Calculated properties

At the DFT-PBEsol level, LiBeAs (P6_3/mmc) shows a static dielectric constant ε0 of 28.1.
At the DFT (LDA) level, CaMnRhP2 (I-4m2) (+0.5% uniaxial strain along [100]) shows a mean atomic volume of 14.7 Å3/atom.
According to DFT (r2SCAN), Rh2In3 (P-3m1) (at 16 GPa) has a lattice parameter along the a axis of 4.335 Å, a c-axis length of 5.342 Å, a density ρ of 10.51 g/cm^3, an average nearest-neighbour interatomic distance of 2.632 Å, a minimum first-shell distance around Rh of 2.631 Å and a first-shell Rh bond distance (max.) of 2.981 Å.
At the SevenNet-l3i5 (machine-learned potential) level, MgGa2S3Se (P1) shows an E_f of -0.87 eV per atom.
According to AM05, TiCu5 (Cmmm) (on the lattice of TiPt5) has a theoretical energy band gap of 0.00 eV.
According to hybrid DFT (HSE06), La3AuS6 (P-1) (-1.2% biaxial strain in the (001) plane) has a theoretical minimum direct band gap of 1.839 eV, an energy relative to the unstrained structure of 2.442 meV atom⁻¹ and a half-trace of the in-plane stress tensor (compression negative) of -1.268 GPa.
At the DFT-PBEsol level, PbNb2O6 (C2/m) shows a frequency of the lowest Γ-point optical mode (negative values denote imaginary frequencies) of 54.57 cm⁻¹, an average electronic part of the relative permittivity of 5.252, a mean κ_lat (T = 300 K) of 2.305 W m⁻¹ K⁻¹, a mean phonon thermal conductivity κph at 300 K, excluding phonon-isotope scattering of 2.308 W m⁻¹ K⁻¹ and an isotropically averaged refractive index n(λ → ∞) of 2.292. In experiments on PbNb2O6 (phase not stated), the refractive index is 2.4 (at 671 nm, least principal value).
According to r²SCAN+D3(BJ), ordered Zr0.5Ti0.5As (P6_3mc) has an electronic density of states near the Fermi level (within about 0.2 eV) of 0.384 states/eV per atom.